DFT results

DFT (r2SCAN) predicts that an In atom (bonded to 6 O; 2.58 Å from the defect) at an O vacancy with one H 2.1 Å away (charge -1; as H on metal; the missing O was bonded to 3 In; the metals nearest to the vacant site are In at 1.8 Å, In at 2.1 Å, In at 2.5 Å, In at 3.7 Å and In at 3.7 Å) in amorphous 3:1:2 indium-gallium-zinc oxide (remark: not checked against measurements; a learned potential made the glass; the structure isn't a minimum in HSE06; it may ionize in a larger cell; metals trap two of the electrons, and in HSE06 such forms are almost never as stable as charge +1; without the cell's charged background, about 0.2 eV higher per unit of positive charge; with the core hole its sign may differ) has an initial-state contribution to the In 1s binding energy shift from the average over In atoms in the defect-free film of 0.20 eV and an initial-state indium 1s core-electron binding energy minus that of the same atom without the defect of 0.23 eV. RPBE gives a Pd adatom on Hf(0001) (remark: the same calculation in r2SCAN+rVV10 missed its lab check on metal adatoms; the slab's magnetism may be an artefact) an adsorption energy relative to the free atom (negative = bound) of -4.523 eV. PBE0-D3(BJ)//ωB97X-D3(BJ) predicts that the gas-phase dissociative ionization e⁻ + Cr(CO)5(SMe2) → Cr(CO)4(SMe2)⁺ + CO + 2 e⁻ (remark: not checked against measurements; the double hybrid and the other functionals disagree; a ground state's spin is unsure) has a 0 K thermochemical threshold energy of 8.68 eV. DFT (r2SCAN) predicts that an O atom (bonded to 1 In and 2 Ga; 2.49 Å from the defect) at interstitial H (charge -1; as H on metal; nearest metals In at 1.8 Å, Ga at 2.5 Å, Ga at 2.8 Å, Ga at 2.9 Å and Ga at 3.0 Å) in non-crystalline In-Ga oxide of metal composition In:Ga = 2:1 (remark: not checked against measurements; a learned potential made the glass; usually not the lowest form at this charge; includes a lasting rearrangement of the glass; without the cell's charged background, about 0.2 eV higher per unit of positive charge; with the core hole its sign may differ) has an initial-state contribution to the O 1s binding energy shift from the average over O atoms in the defect-free film of -0.14 eV and an initial-state oxygen 1s core-electron binding energy minus that of the same atom without the defect of 0.51 eV. harmonic transition-state theory on RPBE//rev-vdW-DF2 predicts that Br loss from MoO₂Br₂* to give MoO₂Br* and Br* on the Si-terminated (112) facet of tetragonal-phase MoSi₂ already carrying 12.1 O adatoms per nm² (1.24 nm² cell) (remark: the surface itself rearranges; the layer rearranges into a higher form than its reference, and a lower one may exist; the layer has a lower arrangement that the search missed; may include a further rebuilding of the surface) has a common logarithm of the rate constant of the back reaction in s⁻¹ per site, at 300 °C and unit coverages of -13.9. LAK on r2SCAN geometries gives an O atom (bonded to 2 In and 2 Zn; 2.72 Å from the defect) at an O vacancy (charge 0; the missing O was bonded to 1 In, 1 Ga and 1 Zn; nearest metals In at 1.3 Å, Ga at 1.7 Å, Zn at 3.2 Å, In at 3.4 Å and Zn at 3.5 Å) in amorphous 1:2:1 indium-gallium-zinc oxide (remark: such values missed their lab check; a learned potential made the glass; includes a lasting rearrangement of the glass; the sign means little, as η is near 1) a C_Q (e²qQ/h) of ¹⁷O of 3.34 MHz. HSE06 on r2SCAN+rVV10 geometries predicts that Pca2₁ Hf₀.₅Zr₀.₅O₂ with Ge on 6.25% and Ti on 6.25% of the cation sites (stress-free, one quasi-random Hf14Zr14Ge2Ti2O64 cell, uniform polarization reversal with oxygen crossing the cation planes, through Pbcm) has a calculated energy gap (at the transition state) of 4.8 eV. r2SCAN+rVV10 predicts that the band of the O-H stretch of hydrogen-bonded OH bonded to two Hf (one mode per cell) at the reacting site before the step O-H* + O-MoO2Cl* → (O)2MoO2* + HCl (earlier: MoO2Cl2 binds at O-H and loses Cl as HCl) on hydroxylated m-HfO₂(001) surface at a bridging OH coverage of 7.6 nm⁻² (1.1 nm² cell) has a bond length averaged over the stretching bonds of 1.002 Å, an interatomic force constant along the bond axis, from the Cartesian Hessian of 32.1 eV/Å² and a HB length (H...O) of 1.72 Å. r2SCAN+rVV10//rev-vdW-DF2 gives CHNH₂* splitting into NH₂* and CH* on the (110) facet of D0₂₃-ZrAl₃, Al-terminated (remark: the same calculation in rev-vdW-DF2 missed its lab check) an Ea from the adsorbed reactant of 0.78 eV. rev-vdW-DF2//r2SCAN+rVV10 predicts that MeOH adsorbed on fluorinated α-Al2O3(1-102), with 8.2 terminal F and 8.2 bridging F per nm² (coverage 0.82 per nm², intact) (remark: not checked against measurements; the surface is metastable, as it has a lower form; a bond of the surface opens) has an E_ads (negative for stable adsorption) of -1.99 eV. LDA on r2SCAN+rVV10 geometries predicts that a wurtzite AlN(0001) film sandwiched between two Pt(111) electrodes under short-circuit boundary conditions (8 cation planes thick, fcc Pt strained to fit the film, single domain, with 1/3 O added for each outermost cation at its top interface, at the top electrode) (remark: the same calculation in r2SCAN+rVV10 missed its lab check; an electrode reconstructed; an interface reacted; includes any change in the interface's bonding) has an n-type SBH difference between polarization states (away from minus toward the electrode) of 1.10 eV. DD-PBE0 on HSE06 geometries gives the Hᵢ–Al_Ti center in antiferrodistortive SrTiO₃ (charge +1, spin 1/2, about C1 symmetry, nucleus: O with 2 Ti at 1.94 to 1.99 Å and 3 Sr at 2.63 to 2.85 Å, 5.25 Å from the atom with the most spin) (remark: some of the distortion may be the host's own) a ¹⁷O Fermi contact term of -3.76 MHz, an A_dip(¹⁷O) (A∥ = A_iso + 2A_dip) of -4.29 MHz, a ¹⁷O nuclear quadrupole coupling e²Qq/h of -1.20 MHz and a Voronoi spin population of the atom of 0.025 electrons. DFT (r2SCAN) predicts that Fe migration by the interstitial mechanism in Si2N2O (Cmc21) (path: the lowest for long-range travel along one line, charge +2) (remark: the supercell may bias an open shell's anisotropy; not checked against measurements) has a lowest principal value of the elastic dipole difference, saddle point minus orientation-averaged ground state (positive = expansive) of 3.4 eV, a ΔP2 (ΔP1 ≤ ΔP2 ≤ ΔP3), principal values of the saddle-point elastic dipole minus the orientation-averaged ground-state dipole, positive = expansive of 6.8 eV and a largest eigenvalue of ΔPij = Pij(saddle) − ⟨Pij(ground state)⟩ averaged over orientations (positive for lattice expansion) of 13.6 eV. hybrid DFT (HSE06) gives the V_C–O_C center in cubic diamond (C) (charge +1, spin 1/2, about Cs symmetry, nucleus: C with 4 C at 1.53 to 1.55 Å, 2.42 Å from the atom with the most spin, mean of 2 alike, the lower in isotropic coupling's size of 2 such) (remark: may be spin-contaminated) an A_iso(¹³C) of 29.5 MHz, an axial component b of the carbon-13 hyperfine tensor (A∥ = a + 2b) of 4.61 MHz, a Voronoi spin population of the atom of 0.035 electrons, a net s-electron spin within the atom's projector augmented-wave sphere of 0.005 electrons and a net p-electron spin within the atom's projector augmented-wave sphere of 0.023 electrons. PBEsol on HSE06 geometries predicts that the Au_Si defect in 3C-SiC (3C polytype, charge +2, spin 1/2, about C3v symmetry, nucleus: Si with 4 C at 1.87 to 1.88 Å, 5.03 Å from the atom with the most spin, mean of 3 alike) has a Voronoi spin population of the atom of 0.014 electrons. ωB97M-V/SMD//B3LYP-D4 gives the aqueous cleavage of the Si-O bond of Si(CH3)2(OH)-OSi(OH)3 (a cluster model of a low-k organosilicate) by OH⁻ with N(CH3)4⁺ (3 further explicit waters, etchant at 1 mol/L, its parts already together, associative path) (remark: this method missed its lab check) a maximum Gibbs energy rise from the reactants or any minimum to a later transition state at 25 °C of 82.4 kJ/mol and a log10 of the per-bond transition state theory rate in s⁻¹ at 25 °C with 1 M preformed etchant complex of -1.6.